Simulation summary

low quartz (silica), Hf_Si-C_Si pair, charge +1, spin 1/2, about C1 symmetry, nucleus: C with 3 O at 1.25 to 1.30 Å, part of the defect, 2.6 Å from the atom with the most spin; DFT-HSE06; carbon-13 contact hyperfine coupling -0.26 MHz; ¹³C anisotropic hyperfine parameter b (A∥ = a + 2b) 1.05 MHz; ∫(ρ↑ − ρ↓) dV over the atom's Voronoi cell 0.001 electrons
HF-dosed hydroxylated monoclinic HfO₂(-111) slab with 2.3 terminal and 2.3 bridging OH nm⁻² and 0.8 HF nm⁻², recoil ejection of F from the surface, T = 0 K, cell area A = 1.31 nm², outward recoil ⊥ surface, F bound to 1 surface Hf, height −0.16 Å relative to the topmost atom; r2SCAN molecular dynamics (remark: not checked against measurements; it probably comes clear as an ion, and the cost of making it neutral is counted; from the kinematics of one elastic head-on hit from behind, so not a sputtering threshold); E_min for He ions to deliver the threshold recoil 13.6 eV; E_min for Ne ions to deliver the threshold recoil 7.85 eV; E_min for Ar ions to deliver the threshold recoil 8.97 eV; E_min for Kr ions to deliver the threshold recoil 13.0 eV; E_min for Xe ions to deliver the threshold recoil 17.7 eV; min. e-beam energy for threshold recoil 63.9 keV